Pd3AuSn2 (space group P-3m1), +1% uniaxial strain along [1-100] / PBE / calculated band gap 0.00 eV
InGaAl2O6 (space group R3) / SevenNet-l3i5 (machine-learned potential) / atomic volume 10.1 Å³ per atom
LaBiV2O8 (space group I-4m2) / PBE (remark: doubtful) / hole effective mass (harmonic mean over directions) 4.606 mₑ
Cu2AsF (space group P-4m2) / PBE (remark: without LO-TO splitting) / maximum zone-center phonon frequency (no LO-TO splitting) 267 cm^-1